DFT (r2SCAN) gives orthorhombic NiGe an energy of formation of -0.3 eV per atom.

SevenNet-l3i5 (machine-learned potential) gives Ta2CrMn3 (R-3m) an energy of formation of -0.2 eV per atom.